Computed values

crystal, system, theory, remark, "removal energy (at the easiest site found, with any ligands taken from the surface) [eV]"
"Si(110), with one H on each top Si atom, after replacing 7.2 H per nm² by I", "removal of one surface atom as SiI4(g), 1.25 nm² cell", rev-vdW-DF2//r2SCAN+rVV10, "not checked against measurements; a rebuilt layer, which a real surface needn't reach; an upper bound", 4.50